Calculated properties

V4HO5 (C2, #5) was studied in r²SCAN+U, where its volume equals 10.1 Å³/atom.
KAlICl3 (Pna21, #33) was studied in DD-r²SCANH with spin-orbit coupling, where its calculated energy gap equals 7.03 eV.
Within DFT-PBE, NiRuF6 (R-3, #148) is found to have a magnetic moment of 0.00 Bohr magnetons per atom.
Within DFT-r2SCAN, La2ZnSb4 (I-4m2, #119) is found to have a modulus of rigidity of 32 GPa and an elastic modulus of 82 GPa.
Within DFT-PBE, GdAsO4 (Cmcm) is found to have a formation energy per atom of -2.26 eV/atom.
Within DFT-r2SCAN, Lu3Pd3Tl2Ga (Amm2, #38) is found to have a formation energy per atom of -0.75 eV/atom.
Within r²SCAN+rVV10, LiPt2AlO6 (C2/m, #12) is found to have a magnetic moment of 0.00 Bohr magnetons per atom.
Ba2ZnAs2 (Ibam, #72) was studied in DFT-r2SCAN, where its magnetic moment equals 0.00 Bohr magnetons per atom.
LaFeCoB2 (I-4m2) was studied in DFT-r2SCAN, where its modulus of rigidity equals 77 GPa and its elastic modulus equals 195 GPa.
EuIrGa2 (Cmcm, #63) was studied in r²SCAN+U, with Eu²⁺ and U = 5 eV, where its lowest-lying empty 4f level position calculated with r2SCAN + Hubbard U equals 8.9 eV and its position of the highest occupied 4f level (r2SCAN+U) equals -1.3 eV.
Cs2Cd3Te4 (Ibam) was studied in DFT-PBE, where its density equals 5.05 g/cm3, its decomposition energy (negative if stable) equals -16 meV/atom and its cohesive energy per atom equals 2.22 eV/atom. As measured, Cs2Cd3Te4 (phase not stated) has a density of 5.54 g/cm³.
NiBe2 (Fddd, #70) was studied in DFT-PBE, where its volume equals 8.7 Å³/atom.
Within DFT-r2SCAN, CsRh3SnS2 (R-3m, #166) is found to have a magnetic moment of 0.00 Bohr magnetons per atom.
SrFeH8 (P4/nmm) was studied in DFT-r2SCAN, where its volume equals 8.1 Å³/atom.
Within rev-vdW-DF2, ScBC (Cmcm, #63) is found to have a volume of 10.6 Å³/atom.
Within r²SCANh, scheelite SrWO4 is found to have a magnetic moment of 0.00 Bohr magnetons per atom.